Simulation summary

According to GFN1-xTB (tight binding), InGaPAs (R3m) ((0001)-plane biaxial strain: -1%) has a min. optical phonon freq. at Γ (imag. as negative) of 33.45 1/cm.
At the PBE level, YAlGa2N4 (Cm) shows a min. optical phonon freq. at Γ (imag. as negative) of 55.09 1/cm.
At the PET-OMAD-S (machine-learned potential) level, Y3Sc4N7 (C2/m) (C2/m ordering, 48% unlike pairs) shows a min. optical phonon freq. at Γ (imag. as negative) of 144.4 1/cm.
According to PET-OMat-S (machine-learned potential), FeCo2Ni (Pmm2) has a min. optical phonon freq. at Γ (imag. as negative) of 132.5 1/cm.
At the PBEsol level, CaPd2As2 (I4/mmm) shows a min. optical phonon freq. at Γ (imag. as negative) of 43.32 1/cm.
According to vdW-DF-C09, NiFe2 (Fm-3m) has a min. optical phonon freq. at Γ (imag. as negative) of 153.8 1/cm.
According to PET-OMAD-S (machine-learned potential), LiInBr2 (P4/mmm) has a min. optical phonon freq. at Γ (imag. as negative) of -152.4 1/cm.
At the Stillinger-Weber (force field) level, Cd3HgSe4 (P-43m) shows a min. optical phonon freq. at Γ (imag. as negative) of 83.31 1/cm.
According to vdW-DF, CdI2-type SnSe2 ((0001)-plane biaxial strain: +2%) has a min. optical phonon freq. at Γ (imag. as negative) of 115.3 1/cm.
At the MACE-MPA-0 (machine-learned potential) level, ScGa2AlN4 (P4mm) shows a min. optical phonon freq. at Γ (imag. as negative) of -120.6 1/cm.
According to SevenNet-0 (machine-learned potential), CePbGa2O6 (R32) has a min. optical phonon freq. at Γ (imag. as negative) of -105.8 1/cm.
At the PET-MAD-S 1.6 (machine-learned potential) level, Zn2SSe (P3m1) shows a min. optical phonon freq. at Γ (imag. as negative) of 62.23 1/cm.
At the r2SCAN level, C15 ScAl2 ((001)-plane biaxial strain: +3%) shows a min. optical phonon freq. at Γ (imag. as negative) of 157.6 1/cm.
According to PET-MAD-S 1.6 (machine-learned potential), MgCu2HfTe4 (I-4) has a min. optical phonon freq. at Γ (imag. as negative) of 44.78 1/cm.
According to PBE+D3(BJ), Al2PSb (R3m) has a min. optical phonon freq. at Γ (imag. as negative) of 69.65 1/cm.
According to MACE-MPA-0 (machine-learned potential), CaPbZr2O6 (I-42m) has a min. optical phonon freq. at Γ (imag. as negative) of -131.8 1/cm.
At the PBE level, NaSbF4 (R-3m) shows a min. optical phonon freq. at Γ (imag. as negative) of -126.1 1/cm and an average electronic part of the relative permittivity of 2.921.
At the PBEsol level, WMo2N3 (C2/m) shows a min. optical phonon freq. at Γ (imag. as negative) of 109.7 1/cm.
According to LDA, NaCrSe2 (R-3m) (shear strain of +4.5% between the [0001] and [1-100] directions) has a min. optical phonon freq. at Γ (imag. as negative) of 111.0 1/cm.
According to LDA, beta-InSe has a min. optical phonon freq. at Γ (imag. as negative) of 15.66 1/cm.
According to SevenNet-0 (machine-learned potential), KPb2 (Fd-3m) has a min. optical phonon freq. at Γ (imag. as negative) of -27.13 1/cm.
According to PBEsol+D3, SrMgSe2 (R-3m) ((0001)-plane biaxial strain: +1.5%) has a min. optical phonon freq. at Γ (imag. as negative) of 119.1 1/cm.
At the PET-OMAD-S (machine-learned potential) level, Sn2Ge5Si5 (P1) shows a min. optical phonon freq. at Γ (imag. as negative) of 40.12 1/cm.
According to PET-OMAD-S+D3(BJ) (machine-learned potential), K2SrH2I2 (P4/mmm) (P = 4 GPa) has a min. optical phonon freq. at Γ (imag. as negative) of -247.3 1/cm.